{"compound": "Cs2CaI3Cl", "space_group": "Immm", "method": "PET-MAD-S 1.6 (machine-learned potential)", "remark": "doubtful: the cell and its end members may not have kept one structure", "mixing enthalpy with respect to I4/mmm Cs2CaI4 and I4/mmm Cs2CaCl4 [meV/atom]": -19.11}